Crystal; Space group; Case; Method; Result; experiment
Mn5Pb; Cmmm; -; PBEsol; "density 10.50 g/cc; mean nearest-neighbour (NN) spacing 2.435 Å; cell length a 3.830 Å; b-axis lattice constant 10.40 Å; lattice constant c 3.828 Å; mean distance between the lead site and the 12 closest atoms 2.730 Å"; -
CuAl; P6/mmm, no. 191; -; r2SCAN; "density 5.051 g/cc; mean nearest-neighbour (NN) spacing 2.503 Å; cell length a 4.982 Å; lattice constant c 4.154 Å; mean distance between the copper site and the 10 closest atoms 2.505 Å"; CuAl (body-centered orthorhombic): density 5.13 g/cm³
AgCuCdGeS4; I-4, no. 82; -; r2SCAN; "density 4.726 g/cc; mean nearest-neighbour (NN) spacing 2.328 Å; cell length a 5.611 Å; lattice constant c 10.82 Å; mean distance between the germanium site and the 4 closest atoms 2.247 Å"; -
HfTaNi2Ge4; P4mm; -; r2SCAN; "density 10.46 g/cc; mean nearest-neighbour (NN) spacing 2.529 Å; cell length a 3.719 Å; lattice constant c 8.805 Å; mean distance between the tantalum site and the 12 closest atoms 2.813 Å"; -
K2AsF5; I4mm; -; HSE06; "density 2.882 g/cc; mean nearest-neighbour (NN) spacing 2.126 Å; cell length a 6.197 Å; lattice constant c 7.447 Å; mean distance between the potassium site and the 10 closest atoms 2.931 Å"; -
ZnInAsTe; R3m, no. 160; -; HSE06; "density 5.531 g/cc; mean nearest-neighbour (NN) spacing 2.551 Å; cell length a 4.328 Å; lattice constant c 21.25 Å; mean distance between the tellurium site and the 4 closest atoms 2.720 Å"; -
Mn2P; I4/mcm; -; r2SCAN; "density 7.369 g/cc; mean nearest-neighbour (NN) spacing 2.264 Å; cell length a 5.139 Å; lattice constant c 4.807 Å; mean distance between the phosphorus site and the 10 closest atoms 2.292 Å"; Mn2P (phase not stated): density 6.32 g/cm³ (hexagonal)
AlGa3P2N2; I4/mmm; -; r2SCAN; "density 5.174 g/cc; mean nearest-neighbour (NN) spacing 2.337 Å; cell length a 4.674 Å; lattice constant c 9.582 Å; average distance from Ga to its 6 nearest neighbors 2.358 Å; average distance from Al to its 6 nearest neighbors 2.352 Å"; -
YSc2In3Te4S2; C2, no. 5; -; r2SCAN; "density 5.173 g/cc; mean nearest-neighbour (NN) spacing 2.891 Å; cell length a 7.135 Å; b-axis lattice constant 12.40 Å; lattice constant c 8.402 Å; conventional-cell β 108.6 deg"; -
Ti3Sn; P4/mmm, no. 123; -; PBEsol; "density 6.261 g/cc; mean nearest-neighbour (NN) spacing 2.906 Å; cell length a 4.120 Å; lattice constant c 4.099 Å; mean distance between the titanium site and the 12 closest atoms 2.908 Å"; Ti3Sn (P63/mmc): density 6 g/cm³
zinc-blende indium phosphide; F-43m, no. 216; under biaxial strain of -1% in the (110) plane; HSE06; "density 4.774 g/cc; mean nearest-neighbour (NN) spacing 2.540 Å; shortest P–X distance (X in the first shell) 2.540 Å; distance from phosphorus to the furthest atom in its first coordination sphere 2.549 Å; out-of-plane strain ε⊥ for the (110) orientation 0.701 %"; unstrained InP (cubic, F-43m): density 4.81 g/cm³ (300 K)
Pb3SnSe4; C2/m, no. 12; -; r2SCAN; "density 7.578 g/cc; mean nearest-neighbour (NN) spacing 3.046 Å; cell length a 14.40 Å; b-axis lattice constant 4.341 Å; lattice constant c 7.519 Å; conventional-cell β 100.0 deg"; -